Calculated properties

Formula, Symmetry, System, Theory, Remark, Result
In8P3As5, Pm, -, GGA-PBEsol, -, formation energy -0.19 eV/atom
tetragonal AuIn, P4/mmm, -, PET-OMat-S (machine-learned potential), -, volume 21.4 Å³/atom
L10 PdZn, P4/mmm, +1.6% uniaxial strain parallel to [001], PBE+SOC, -, density of states within about 0.2 eV of the Fermi level 0.210 states/eV per atom; mean Fermi velocity 11.59 10⁵ m/s
monoclinic ordered Cd₀.₅Hg₀.₅Cl₂, C2/m, -, PET-MAD-S 1.6+D3(BJ) (machine-learned potential), -, volume 25.2 Å³/atom
tetragonal ordered Hf₀.₅Zr₀.₅SiO₄, I-4m2, P = 5 GPa, GGA-PBEsol, -, calculated smallest direct gap 5.306 eV
half-Heusler LiInSn, -, -, SCAN, -, calculated band gap 0.00 eV
trigonal HfWB, P3m1, -, PET-OMat-S (machine-learned potential), -, formation energy -0.25 eV/atom
orthorhombic Gd₄Ni₁₃C₄, Cmmm, -, PBE+U, -, volume 13.1 Å³/atom
TiSiC2, P3m1, -2% biaxial strain in the (0001) plane, GGA-PBE, -, lowest optical phonon at the zone centre (negative if imaginary) 183.7 cm⁻¹
tetragonal Ca₂AuGaO₄, P4/mmm, -, GGA-PBE, -, lattice constant a 4.151 Å; lattice constant c 6.379 Å; density 6.207 g/cm³; mean distance to the nearest neighbour 2.209 Å
rhombohedral ordered Sn₀.₂₅Si₀.₂₅Ge₀.₅, R3m, -1.6% uniaxial strain parallel to [0001], PET-MAD-S 1.6 (machine-learned potential), -, "energy relative to the unstrained cell 2.182 meV/atom; uniaxial stress, positive in tension -1.715 GPa"
monoclinic Ba₂As₂O₅, P2₁/c, -, WC, doubtful, hole mass (harmonic mean over directions) 3.165 m_e
orthorhombic VGeO₄, Cmmm, -, GGA-PBE, -, formation energy -1.97 eV/atom
monoclinic ZrMoS₄, P2/m, P = 4 GPa, rev-vdW-DF2, -, longest distance from Mo to its first shell of neighbours 2.435 Å; change in volume -7.031 %
HfTaCSn, Pmm2, on the lattice of GeTaCSn, GGA-PBE, -, calculated band gap 0.00 eV
orthorhombic ordered Ta₀.₂₅Nb₀.₇₅C, Pmm2, -, GGA-PBE, -, lowest optical phonon at the zone centre (negative if imaginary) 63.37 cm⁻¹
trigonal GeSi₅C₅Sn, P3m1, -, GGA-PBE, -, density of states within about 0.4 eV of the Fermi level 0.122 states/eV per atom
rhombohedral ordered AlP₀.₄As₀.₄Sb₀.₂, R3m, -, PBE+D3(BJ), -, formation energy -0.40 eV/atom
O3-lithium cobalt oxide, -, "+1.5% strain along [0001], no Poisson relaxation", GGA-PBE, -, "energy relative to the unstrained cell 0.991 meV/atom; uniaxial stress, positive in tension 3.155 GPa"
orthorhombic gold(III) oxide, Fdd2, -, HSE06@PBE, -, calculated band gap 2.50 eV
tetragonal ordered PbZr₀.₅Ti₀.₅O₃, P4/mmm, -, LDA, doubtful, electron effective mass 0.72 m_e
tetragonal ordered BaTi₀.₅Zr₀.₅O₃, P4/mmm, -, GGA-PBEsol, -, formation energy -3.27 eV/atom
orthorhombic ordered InSe₀.₅S₀.₅, Pnma, -, r2SCAN+rVV10, doubtful: it includes the strain energy of another functional's geometry, formation energy -0.69 eV/atom
rhombohedral Ba₃AsPO₈, R3m, +1.5% uniaxial strain parallel to [0001], GGA-PBE, -, volume 15.9 Å³/atom
scheelite-type sodium perrhenate, -, +2.4% biaxial strain parallel to (001), MACE-MPA-0 (machine-learned potential), -, volume 15.8 Å³/atom
PbHf3C2Ge2, Cmm2, -, r²SCAN, -, density of states within about 0.2 eV of the Fermi level 0.538 states/eV per atom
monoclinic ordered Sc₀.₈₇₅Al₀.₁₂₅N, C2/m, -, MACE-MPA-0 (machine-learned potential), -, formation energy -1.83 eV/atom
CoAgInSb, Pmn21, -, GGA-PBE, doubtful, lattice constant b 7.319 Å
tetragonal EuBi₂O₄Br, P4/mmm, +1.2% biaxial strain parallel to (001), GGA-PBE, -, "largest spin moment on one atom 6.010 μB; energy relative to the unstrained cell 2.947 meV/atom; mean in-plane stress, positive in tension 2.306 GPa"
cubic ordered Ge₂.₅Si₀.₅N₄, F-43m, +0.5% uniaxial strain parallel to [001], LDA, -, electron effective mass 0.37 m_e
monoclinic ordered W₀.₂₅Mo₀.₇₅S₁.₂₅Se₀.₇₅, Cm, +0.8% biaxial strain parallel to (100), MACE-MPA-0+D3(BJ) (machine-learned potential), -, "energy relative to the unstrained cell 2.081 meV/atom; mean in-plane stress, positive in tension 2.175 GPa"
hexagonal YLaCl₆, P-6, +3% biaxial strain parallel to (0001), r²SCAN, -, calculated band gap 4.41 eV